Calculated properties

An O atom (bonded to 2 In, 1 Ga and 1 Zn at 1.91 to 2.20 Å) in amorphous In-Ga-Zn-O (In:Ga:Zn = 1:2:1) (defect-free, quenched sample 7) was studied in r2SCAN with semicore states (remark: such values missed their lab check; a learned potential made the glass), where its C_Q (e²qQ/h) of ¹⁷O equals -2.48 MHz.
Within transition-state theory on ωB97M-V//r2SCAN+rVV10, the reaction O-AlMe2* + H2O → O-AlMe(OH)* + CH4 (co-reactant's ligand exchange; following O-H* + AlMe3 → O-AlMe2* + CH4; the grafted Al is bonded to one O and one OH of the surface) on hydroxyl-covered (0001) face of hexagonal La2O3 with an areal density of 10.0 OH nm⁻² (1.20 nm² cell) (remark: r2SCAN+rVV10 missed its lab check on barriers; a higher saddle may lie on the way; the barrier may be largely the molecule's release from another site) is found to have a common logarithm of the rate constant in s⁻¹ for the adsorbed reactant to cross the barrier at 400 °C of 4.7.
Within HSE06, S on O's site next to interstitial O in monoclinic HfO2 (P21/c) (in its lowest form at each charge) (remark: not checked against measurements) is found to have a ΔEf (q = -2, EF = E_VBM) at a hydrostatic volume change ΔV/V0 = -1.5% of 190 meV, a ΔEf (q = -2, EF = E_VBM) at a hydrostatic volume change ΔV/V0 = +1.5% of -146 meV, an E_form(ε_biax = -2%) − E_form(ε_biax = 0), (001) plane, q = -2, EF = EV of 524 meV, an E_form(ε_biax = +2%) − E_form(ε_biax = 0), (001) plane, q = -2, EF = EV of -381 meV, a ΔE^f (q = -2, EF = Ev, σ ∥ [100], ε = -1%) of 67 meV and a ΔE^f (q = -2, EF = Ev, σ ∥ [100], ε = +1%) of -64 meV.
A surface O atom (bonded to 2 Al, and to Sb of the adsorbate; accepting an H bond from O; level with the adsorbate-free surface's top heavy atom) beside the adsorbed product of the step O-H* + Sb(OEt)3 → O-Sb(OEt)2* + EtOH on hydroxylated α-Al2O3(0001) slab carrying 15.3 bridging OH groups per square nanometer of surface (coverage 0.73 per nm²) was studied in r2SCAN on r2SCAN+rVV10 geometries (remark: the product may have lower forms), where its ground-state q_Bader(O) equals -1.45 e.
The etch reaction CuCl(s) + CH4(g) → Cu(CH3)(g) + HCl(g) of CuCl bulk phase (F-43m) was studied in ωB97M-V//r2SCAN+rVV10 (remark: only r2SCAN+rVV10 has a lab check's verdict), where its overall reaction energy per atom removed equals 3.90 eV.
Within ωB97M-V/C-PCM//B3LYP-D4, acetic-acid-assisted hydrolysis of the Si-O bond in SiF3-OSi(OH)3, a cluster model of SiO2, in aqueous solution (3 further explicit waters, etchant at 1 mol/L, associative path) (remark: this method missed its lab check; the change with temperature is unreliable; a lower path may exist) is found to have a log10 of the Eyring rate constant per bond (s⁻¹) at 80 °C and 1 M etchant of 4.5.
a 3-atom antimony cluster supported on β-Si3N4(10-10) bearing 4.5 NH2 and 4.5 NH per square nanometre (unreacted with the surface) was studied in r2SCAN+rVV10 (remark: this method missed its lab check), where its E(heaped or upright) − E(flat-lying) equals -0.08 eV.
Ruthenium substituting for titanium in rutile (titanium dioxide) (charge +3, spin 1/2, about Cs symmetry, nucleus: O with 1 Ru at 1.74 Å and 2 Ti at 2.19 to 2.20 Å, 1.74 Å from the atom with the most spin) was studied in r2SCAN on HSE06 geometries, where its ¹⁷O CQ equals -2.63 MHz and its Voronoi spin population of the atom equals -0.010 electrons.
Within r2SCAN+rVV10, a short-circuited metal-ferroelectric-metal capacitor with (001)-oriented Pca21 Hf0.5Zr0.5O2 and RuAl(110) electrodes (10 cation planes thick, ordered alloy, CsCl-type RuAl strained to fit the film, abrupt single-domain model, polarization counted from cubic fluorite, at the interface that the polarization points toward) (remark: not checked against measurements; the film reconstructed here) is found to have an areal density of contacts between zirconium in the film and ruthenium in the electrode of 7.6 per nm², a d_min(Zr_film–Ru_electrode) of 2.48 Å, a mean contact distance between the film's zirconium and the electrode's ruthenium atoms of 3.02 Å, an areal density of contacts between hafnium in the film and ruthenium in the electrode of 7.6 per nm², a d_min(Hf_film–Ru_electrode) of 2.59 Å and a mean contact distance between the film's hafnium and the electrode's ruthenium atoms of 3.10 Å.
Within r2SCAN+rVV10, the etch step (*GeH)(*Si)2SiH + H2O2(g) → (*GeH)(*Si)SiH(OH) + *Si(OH) (H2O2 breaking the Si-Si back bond) on H-terminated Si0.5Ge0.5(100)-(2×1) with one H per dimer atom (at the Si that starts bonded to H at 1.49, Si at 2.35, Si at 2.36 and Ge at 2.46 Å, whose 2.36 Å bond breaks, 1.22 nm² cell) (remark: one random arrangement of the alloy) is found to have a ΔZPE of reaction, from isolated reactants to product of 0.05 eV.
the reaction Mo(CH2CHCH2)Cp(CO)2* → Mo(cyclo[CCHCHCHCH])(CH2CHCH2)(CO)2* + H* on Mo(321) precovered with 10.8 H per nm² (1.67 nm² cell) was studied in rev-vdW-DF2 (remark: this method missed its lab check on clean surfaces' barriers; an adsorbate's ring lies on the surface, and has nearly left its metal; the barrier may be too high, as the path starts above the reactants' lowest state; the barrier may be too low, as DFT didn't follow the whole path), where its activation energy from the adsorbed reactant equals 0.94 eV.
The vacancy–fluorine complex (v_Si–F_i) in 4H-silicon carbide (P6_3mc) (in its lowest form at each charge) was studied in HSE06 (remark: the spin is unsure; not checked against measurements), where its relaxation volume in charge state 0 equals 7.4 Å^3, its biaxial strain coefficient of the formation energy, (001) plane, tensile strain positive, charge state q = 0 equals -163 meV/% and its dE_f/dε (uniaxial stress ∥ [100], tensile ε > 0, q = 0) equals -65 meV/%.
an unsupported 6-cation-layer Hf0.5Zr0.5O2 (100) slab cleaved from the centrosymmetric orthorhombic Pbcn phase (indexed on a 4.9 × 5.7 × 5.2 Å cell, Hf and Zr in alternate planes, with 1 × (O replaced by 2 F) on each face per 30 Å² cell) was studied in one-shot HSE06 on r2SCAN+rVV10 orbitals and geometries (remark: not checked against measurements), where its specific surface energy (mean of both faces, relative to the crystal and free HF and H2O at 0 K) equals 0.41 J m-2, its ΔE vs. bulk m-phase (P21/c) and free HF and H2O at 0 K equals 209.0 meV per cation and its parent bulk phase energy with the monoclinic (P21/c) bulk set to zero equals 82.2 meV per cation.
A Zn atom (bonded to 5 O; to 4 O without the defect; 2.68 Å from the defect) at an O vacancy holding two H (charge +2; as one H on metal and a hydroxyl; the missing O was bonded to 2 In and 2 Zn; nearest metals Zn at 1.9 Å, In at 2.4 Å, Zn at 2.7 Å, In at 2.7 Å and Zn at 3.1 Å) in amorphous In-Zn-O with In:Zn = 1:2 was studied in LAK on r2SCAN geometries (remark: such values missed their lab check; a learned potential made the glass; the sign means little, as η is near 1), where its ⁶⁷Zn quadrupolar coupling constant C_Q equals -23.1 MHz.
The carbon–carbon complex (C_As–C_As) in cubic boron arsenide (charge 0, atom: C with 4 B at 1.59 to 1.79 Å, part of the defect) was studied in r2SCAN ΔSCF (remark: such values missed their lab check; one k-point can split like atoms by about 0.3 eV), where its ΔEB(C 1s) relative to C_As (q = -1) equals 0.53 eV, its C 1s BE shift due to initial-state effects, relative to the C-on-As defect at q = -1 equals 0.50 eV and its final-state contribution to the C 1s core-level shift relative to C on the As site in charge state -1 equals 0.03 eV.
Within PBEsol, Sb substituting for Si at the coincidence interface of tetragonal MoSi2(110) with Ta-terminated WC-type TaN(0001) (one solute atom per 0.71 nm², matched at 4:9 surface cells, rotated by 0.1°, TaN strained by 2.8% and 2.5%) (remark: not checked against measurements; an idealized interface, with no sites tried inside the TaN) is found to have a minimum segregation energy over all sites, relative to a substitutional site in bulk MoSi2 (negative if bound) of -0.27 eV.
Within a mean-field microkinetic model on r2SCAN+rVV10//rev-vdW-DF2 (worse than guessing on published processes), thermal ALD of Ir on Ir(111) from IrH(CO)4, then O2, then H2 (doses: 10 Pa for 2 s then 100 Pa for 10 s then 100 Pa for 10 s, with 5 s purges) (remark: this model missed its lab check; the model has no sink for the precursor's carbon, so any that stays limits growth; no sign that the precursor is stable) is found to have an upper edge of the ALD window within the scanned range of 50 to 400 °C of 75 °C.
Within RPBE-D3//r2SCAN+rVV10, the Mo(CO)6/AlN(10-10) adsorption system with a bare substrate (coverage 1.08 per nm², intact) (remark: not checked against measurements; a bond of the surface opens) is found to have a binding energy to the surface (negative if bound) of -2.99 eV.
A free-standing [100] NW (diameter 0.96 nm) of AuAl2 (purple plague) (Fm-3m) (24 atoms per repeat, as Al16Au8) was studied in r2SCAN, where its average relaxation-induced bond strain with respect to the ideal as-cut geometry equals -0.6 % and its maximum internuclear distance across the wire equals 8.6 Å.
Within r2SCAN, an interstitial vanadium atom in rutile germanium dioxide (in the lowest form on its migration path) (remark: the supercell may bias an open shell's anisotropy; not checked against measurements) is found to have a min eig(Pij), elastic dipole tensor, q = +2, EF − E_VBM = 0 (positive for expansion) of 15.2 eV, a middle eigenvalue of the elastic dipole tensor, charge state +2, EF at the valence band maximum (positive for lattice expansion) of 21.7 eV and a largest principal elastic dipole component, q = +2, Fermi level referenced to and set at the VBM (positive sign for lattice dilation) of 39.8 eV.
Within rev-vdW-DF2, AlH2(iPr-amd) adsorbed on Al-terminated Ni2Al3(10-11) (iPr-amd: N,N'-diisopropylacetamidinate) is found to have a shortest Al(adsorbate)–Al(surface) bond length of 2.90 Å, a minimum adsorbate–surface C–Al distance of 2.08 Å, a minimum adsorbate–surface N–Al distance of 2.04 Å, a minimum adsorbate–surface H–Al distance of 1.76 Å, an intramolecular Al–C bond length of the adsorbed species of 2.44 Å and a maximum C–C bond distance in the adsorbate of 1.53 Å.
The nitrogen–silicon complex (N_P–Si_In) in zinc-blende indium phosphide (charge +1, C3v symmetry, local vibrational mode: the 4th highest of 6, mostly of atoms other than the defect's Si and N, 2-fold degenerate, in a phonon gap) was studied in r2SCAN (remark: its lab check passed, but had no case like this), where its ω_harm equals 267 cm-1 and its harmonic vibrational frequency with the defect's ¹⁴N replaced by ¹⁵N equals 267 cm-1.
H atom transfer from adsorbed AlH3 to the Al-terminated NiAl(100) surface, leaving AlH2* was studied in harmonic transition-state theory on r2SCAN+rVV10//rev-vdW-DF2 (remark: the same calculation in rev-vdW-DF2 missed its lab check on barriers), where its log10 of the forward rate coefficient in s⁻¹ at 200 °C equals 8.5, its log10 of the forward rate coefficient in s⁻¹ at 300 °C equals 9.4, its log10 of the forward rate coefficient in s⁻¹ at 400 °C equals 10.1, its log10 kb (s⁻¹ per site, unit coverages) at 300 °C equals 8.6 and its log10 of the reaction probability per incident gas molecule at 300 °C equals 0.0.
A Zn atom (bonded to 4 O; 2.81 Å from the defect) at an O vacancy (charge +2; the missing O was bonded to 1 Ga and 2 Zn; nearest metals Zn at 2.2 Å, Ga at 2.7 Å, Zn at 2.8 Å, Zn at 3.0 Å and Ga at 3.5 Å) in amorphous InGaZnO4 cooled from the melt at 3 K/ps was studied in LAK on r2SCAN geometries (remark: such values missed their lab check; a learned potential made the glass; includes a lasting rearrangement of the glass), where its ⁶⁷Zn quadrupolar coupling constant C_Q equals -12.2 MHz.
gaseous BCl2(hmds) (name: (bis(trimethylsilyl)amino)dichloroborane) was studied in binary-encounter-Bethe (BEB) theory on G0W0 levels//ωB97X-D3(BJ) (remark: not checked against measurements), where its total electron impact ionisation cross-section at 70 eV equals 36.4 Å², its total electron impact ionisation cross-section at 100 eV equals 34.9 Å², its total electron impact ionisation cross-section at 200 eV equals 27.0 Å², its total electron impact ionisation cross-section at 500 eV equals 15.5 Å² and its total electron impact ionisation cross-section at 1000 eV equals 9.29 Å².
Within r2SCAN-D4/SMD//B3LYP-D4, the aqueous cleavage of the Si-O bond of SiF-O at a corner of the prism Si6O9, on the edge between its two triangles, whose other corners bear H (a cluster model of SiO2) by water (helped by H3PO4) (3 further explicit waters, etchant at 1 mol/L, associative path) (remark: this method missed its lab check) is found to have a relative free energy of the product complex (PC) at 25 °C, with the sum of the isolated reactants set to zero of 8.6 kJ mol⁻¹.
the aqueous cleavage of the Si-Cl bond of Si(SiH3)3-Cl (a cluster model of silicon after a halogen's etch) by HF (1 further explicit water, etchant at 1 mol/L, associative path) was studied in ωB97M-V/SMD//B3LYP-D4 (remark: this method missed its lab check), where its electronic energy of the entrance-channel complex relative to the separated-reactant asymptote equals -14.6 kJ mol⁻¹, its relative electronic energy of TS1 (Si–F formation and H transfer, separated reactants set to zero) equals -5.9 kJ mol⁻¹, its electronic energy of the adduct intermediate relative to the separated reactants equals -10.8 kJ mol⁻¹ and its electronic energy ΔE of the product complex referenced to the free reactants equals -26.5 kJ mol⁻¹.
the reaction Si3H8* → SiH3SiHSiH3* + H* on Si-terminated tetragonal WSi2(112) precovered with 4.0 N(CH3)2 per nm² (1.24 nm² cell) was studied in r2SCAN+rVV10//rev-vdW-DF2 (remark: not checked against measurements), where its energy of reaction with all species adsorbed separately equals -0.43 eV.
the aqueous reaction H2O + C6H16OSi4 (SMILES O[Si]12C[SiH]3C[SiH](C[SiH](C3)C1)C2) → C6H18O2Si4 (SMILES C[SiH]1C[SiH]2C[SiH](C1)C[Si](O)(O)C2) (undissociated molecules at 1 mol/L in pure water, no explicit solvent) was studied in LC-ωPBE-D3(BJ)/SMD//B3LYP-D4 (remark: checked against only a few measurements), where its G(products) − G(reactants) at 25 °C equals -53.0 kJ mol⁻¹.
the reaction of Cu(iPr-amd) with NH2 in the gas phase to form Cu(CH3CH(CH2)NC(CH3)NCH(CH3)CH3) + NH3 (iPr-amd: N,N'-diisopropylacetamidinate) was studied in PW6B95-D3(BJ)//ωB97X-D3(BJ) (remark: the same calculation in ωB97M-V missed its lab check on transition metals' reaction enthalpies), where its heat of reaction ΔH at 298 K equals -59.4 kJ mol⁻¹.
Within r2SCAN, polar orthorhombic Hf0.5Zr0.5O2 (space group Pca2₁) ((101) film at +2% biaxial strain, one quasi-random Hf16Zr16O64 cell, uniform polarization reversal with the polar and spacer layers swapping roles) (remark: not checked against measurements; another path to the same state is lower) is found to have a polarisation switching barrier of 56.5 meV per formula unit.
the Σ83 (119)[1-10] symmetric tilt grain boundary in rock-salt HfN was studied in PBEsol + spin-orbit coupling + Landauer transport (remark: the same calculation in r2SCAN missed its lab check on pure metals' clean boundaries; may depend on the cell's size), where its RA product equals 1.64 fΩ m², its electron reflection coefficient R (mean) equals 63.2 % and its ballistic Landauer conductance per unit area equals 0.3852 ×10¹⁵ S/m².